Calculated properties

Compound	Space group	Theory	Result
Ca4Fe9O17	C2	r2SCAN meta-GGA	shear modulus 61 GPa; Young's modulus 161 GPa
CaCd2P2	P-3m1	r2SCAN+rVV10	formation energy -0.72 eV per atom